DFT results

MoPt3 in Pmmm was studied in PBEsol+DMFT, where its maximum long-time d-shell magnetic moment in the paramagnetic phase equals 0.165 μ_B, its largest instantaneous d-shell magnetic moment equals 1.784 μ_B and its m*/m_band equals 1.073. A silver-on-silicon substitution (12-fold site) in C49 TiSi2 (1 in 20) was studied in r2SCAN meta-GGA, where its N(E) within ~0.4 eV of E_F equals 0.299 states/eV per atom. Within DFT (PBEsol), Ta2IrNiSi4 in Pm is found to have a N(E) within ~0.4 eV of E_F of 0.346 states/eV per atom. A cadmium-on-indium substitution in tetragonal Ba2Zn4InGe3 in P-4m2 (1 in 4) was studied in DFT (PBEsol), where its N(E) within ~0.4 eV of E_F equals 0.300 states/eV per atom. Within r2SCAN+rVV10, a (101) slab of tetragonal Hf5Fe4Pd in P4/mmm (12.1 Å film) is found to have a N(E) within ~0.2 eV of E_F of 0.619 states/eV per atom. Within DFT (PBEsol), a (100) slab of tetragonal SrPdZnGa2 in I-4m2 (6.6 Å film) is found to have a γ_surf of 0.97 J m-2. A gold-on-copper substitution in tetragonal CuAl7 in P4/mmm (1 in 4) was studied in SOGGA11 (remark: doubtful), where its N(E) within ~0.4 eV of E_F equals 0.350 states/eV per atom. Within rev-vdW-DF2, a lithium-on-gold substitution in hexagonal SrAuSi in P-6m2 (1 in 8) is found to have a N(E) within ~0.4 eV of E_F of 0.544 states/eV per atom. W substituting for Nb in Ta5Nb2MoC8 in C2/m (1 in 4) was studied in HSE06 hybrid DFT, where its N(E) within ~0.4 eV of E_F equals 0.271 states/eV per atom. Within HSE06 hybrid DFT, a (11-20) slab of rhombohedral Mg4Pd3Au in R-3m (9.0 Å film) is found to have a N(E) within ~0.2 eV of E_F of 0.312 states/eV per atom. Within r2SCAN+D3(BJ), trigonal TeP2O6F2 in P-3 is found to have a directional harmonic mean hole mass ⟨1/m_h*⟩⁻¹ of 2.870 m0. Within HSE06 hybrid DFT, a (100) slab of tetragonal Cd3Zn2S3Te2 in I-4m2 (8.4 Å film) is found to have a calculated bandgap of 1.86 eV. A (101) slab of scheelite SrWO4 (4.9 Å film) was studied in HLE16, where its ionization potential (IP) equals 8.50 eV. Within TM, a neutral missing mercury atom (site 4 of 7) in triclinic CdHg7S3Te5 in P1 (32-atom cell, from the pure elements) (remark: doubtful: it includes the strain energy of another functional's geometry) is found to have a defect formation enthalpy ΔH_f of 1.49 eV. A (10-10) slab of trigonal Rh2Ga2Ge in P-3m1 (14.3 Å film) was studied in AM05, where its N(E) within ~0.2 eV of E_F equals 0.535 states/eV per atom. A (010) slab of orthorhombic Cs2ZnSi in Cmcm (15.5 Å film) was studied in r2SCAN meta-GGA, where its E_vac − E_F equals 2.08 eV. A (010) slab of orthorhombic KCNSe in Pbcm (10.0 Å film) was studied in DFT (PBEsol), where its ionization potential (IP) equals 5.59 eV. tetragonal NbRhAu in I4mm was studied in DFT-LDA, where its N(E) within ~0.2 eV of E_F equals 0.657 states/eV per atom and its ⟨v_F⟩ equals 3.432 10⁵ m/s. Within DFT (PBEsol), a bromine-on-sulfur substitution (5-fold site) in orthorhombic BaLaAgS3 in Cmcm (1 in 18) is found to have a calculated widest DOS gap near the Fermi level E_F of 1.654 eV and a calculated E_gap (HOMO-LUMO) of 0.000 eV. Within r2SCAN meta-GGA, the (010) surface of PbHfO3 in P21/m (6.9 Å film) is found to have an E_vac − E_CBM of 2.24 eV. hexagonal Ti2PtAl3 in P6_3/mmc was studied in EAM (force field) (remark: doubtful: it relaxed to a cell whose proportions differ from the given one's by over 8%), where its elastic stiffness constant C44 equals 17.43 GPa, its highest Gamma-point phonon wavenumber of the calculated cell equals 422.6 cm^-1, its ν_VRH equals 0.400, its longitudinal sound velocity v_l (polycrystalline) equals 4.533 km/s, its transverse acoustic velocity v_T in polycrystalline form equals 1.853 km/s and its Debye temperature (elastic) equals 244.9 K. rhombohedral Pb2Sn2S3Se in R-3m was studied in DFT (PBEsol), where its frequency of the lowest Γ-point optical mode (negative values denote imaginary frequencies) equals 39.58 cm^-1. A (001) slab of orthorhombic Na3Ca2BiO6 in Fddd (10.0 Å film) was studied in DFT-LDA (remark: doubtful: it includes the strain energy of another functional's geometry), where its γ_surf equals 1.16 J m-2. A neutral missing zinc atom (site 2 of 5) in trigonal Mg2CdZn5O8 in P3m1 (64-atom cell) was studied in DD-RSH-CAM (remark: doubtful), where its calculated widest DOS gap near the Fermi level E_F equals 1.554 eV.